GeSiO4 (Cmmm, No. 65), neutral missing Si atom (v_Si), supercell of 24 atoms by GGA-PBEsol (remark: doubtful: the moment doesn't fit the electron count, so bands are partly filled on this k-mesh) => net spin magnetic moment per cell 3.656 μB, largest local spin magnetic moment μ_spin 0.416 μB
SnGe2 (P-6m2, No. 187), neutral Ge self-interstitial (Ge_i), supercell of 36 atoms by GGA-PBEsol (remark: doubtful) => net spin magnetic moment per cell 0.362 μB, largest local spin magnetic moment μ_spin 0.079 μB
rutile TiO2 (P42/mnm), neutral O vacancy, 24-atom cell by GGA-PBE (remark: doubtful: the moment doesn't fit the electron count, so bands are partly filled on this k-mesh) => net spin magnetic moment per cell 1.621 μB, largest local spin magnetic moment μ_spin 0.278 μB
GaSc3O6 (R-3, No. 148), Cd-on-Sc substitution (Cd_Sc) (site 1 of 2), 1-in-12 replacement by r²SCAN => net spin magnetic moment per cell 1 μB, largest local spin magnetic moment μ_spin 0.106 μB
cristobalite-type BPO4 (I-4, No. 82), neutral missing P atom (v_P), supercell of 48 atoms by GGA-PBE => net spin magnetic moment per cell 5 μB, largest local spin magnetic moment μ_spin 0.771 μB
KTaO3 (Pm-3m), neutral Ta vacancy, 40-atom cell by GGA-PBE (remark: doubtful: the moment doesn't fit the electron count, so bands are partly filled on this k-mesh) => net spin magnetic moment per cell 4.837 μB, largest local spin magnetic moment μ_spin 0.493 μB
tetragonal rutile SnO2, In-on-Sn substitution (In_Sn), 1-in-8 replacement by GGA-PBE (remark: doubtful) => net spin magnetic moment per cell 0.157 μB, largest local spin magnetic moment μ_spin 0.015 μB
GaN, neutral missing Ga atom (v_Ga), biaxial ε∥ = +4.5% on (0001), 36 atoms/cell by GGA-PBE => net spin magnetic moment per cell 3.001 μB, largest local spin magnetic moment μ_spin 0.457 μB
double perovskite Ba2ZnMoO6, neutral missing Mo atom (v_Mo), supercell of 40 atoms by GGA-PBEsol => net spin magnetic moment per cell 2 μB, largest local spin magnetic moment μ_spin 0.138 μB
SnSiO4 (C222_1, No. 20), P-on-O substitution (P_O) (site 1 of 2), 1-in-16 replacement by GGA-PBEsol => net spin magnetic moment per cell 1 μB, largest local spin magnetic moment μ_spin 0.371 μB
In3GaAs4 (P-43m, No. 215), neutral missing In atom (v_In), supercell of 32 atoms by PW91 (remark: doubtful) => net spin magnetic moment per cell 0.002 μB, largest local spin magnetic moment μ_spin 0.000 μB
BaWO4 (C2/c, No. 15), N-on-O substitution (N_O), 1-in-16 replacement by GGA-PBEsol (remark: doubtful: it relaxed to a cell whose proportions differ from the given one's by over 8%) => net spin magnetic moment per cell 1 μB, largest local spin magnetic moment μ_spin 0.475 μB